First-principles data

r2SCAN+rVV10 run on rhodium telluride Rh₉Te₁₆ (space group P2/m) finished: bulk modulus = 67 GPa